DFT results

We ran r2SCAN on FeTi4S8 (space group C2/m) and found that its highest mode slope is 4.5 cm-1/GPa and its highest mode Gruneisen parameter is 0.67.